| Crystal | System | Theory | Remark | Energy relative to bulk rutile (P42/mnm) [meV per cation] | Excess energy of the underlying bulk polymorph over bulk rutile (P42/mnm) [meV per cation] |
|---|---|---|---|---|---|
| free-standing brookite TiO2 nanosheet with (100) faces and 8 cation layers | Miller indices referred to a 9.2 × 5.4 × 5.1 Å cell, clean surface | r2SCAN+rVV10 | not checked against measurements; these methods wrongly put other TiO2 phases below rutile | 283.0 | -15.8 |